Simulation summary

formula  space group  system  theory  result
ZrP2O6F2  P-3m1  -  r²SCAN+D3(BJ)  lattice parameter a 5.460 Å; length of lattice vector c 5.701 Å; ρ_calc 3.240 g cm⁻³; average distance from each atom to its closest neighbor 1.564 Å
Pb4MgS2Se3  R-3m  -  PBE0  volume 26.5 Å³ per atom
Be2Cd3S4Te  R3m  -  DFT-r2SCAN  conduction-band effective mass 0.22 m_0
CuAlSSe  I212121  +1% biaxial strain parallel to (010)  DFT-HSE06  lattice parameter a 5.396 Å; b lattice parameter 5.553 Å; length of lattice vector c 10.87 Å; ρ_calc 4.112 g cm⁻³; average distance from each atom to its closest neighbor 2.323 Å; smallest first-neighbour distance of copper 2.343 Å
Li2RhO3  Immm  -  PBEsol+DMFT  largest screened d-shell local moment in the paramagnetic phase 0.353 μ_B; instantaneous d-shell moment (maximum over sites) 1.364 μ_B; QP mass enhancement 1.388
Co2Pt2Ni3  Cm  -  DFT-HSE06  electronic density of states near the Fermi level (within about 0.2 eV) 0.295 states/eV per atom; degree of spin polarisation around E_F -13.66 %; highest spin moment of any atom 2.385 μ_B
CS2  Cmce  under an applied pressure of 1 GPa  HSE12s  calculated bandgap 3.82 eV
Sc3RuIr2Al3  P-62m  uniaxial strain ε = -3.6% along [0001]  vdW-DF3-opt1  volume 16.2 Å³ per atom
La2Pd4In3Si  P-4m2  -  SevenNet-0 (machine-learned potential)  ΔH_f -0.69 eV/atom
W2N3  P63/mmc  -  HSE03  calculated bandgap 0.00 eV
NbMoW2Ru4Co8  I4mm  under an applied pressure of 7.5 GPa  DFT (LDA)  electronic density of states near the Fermi level (within about 0.4 eV) 0.880 states/eV per atom
TaSiC2  P-4m2  on the lattice of TiSiC2  DFT-PBEsol  electronic density of states near the Fermi level (within about 0.2 eV) 0.509 states/eV per atom; average Fermi velocity 4.226 10⁵ m/s
RbAlP  C2/m  uniaxial strain ε = -1.6% along [010]  GLLB-SC  conduction-band effective mass 0.55 m_0
Ga3Al2P4As  R3m  lattice parameters set to In3Al2P4As values  SOGGA11  harmonic average of the effective mass of holes over crystal directions 0.159 m_0
Ge4S2SeTe  R3m  R3m ordered phase, 30% dissimilar pairs  PET-MAD-S 1.6 (machine-learned potential)  ΔH_f -0.12 eV/atom
TaNbWMo  F-43m  -  HISS  calculated bandgap 0.00 eV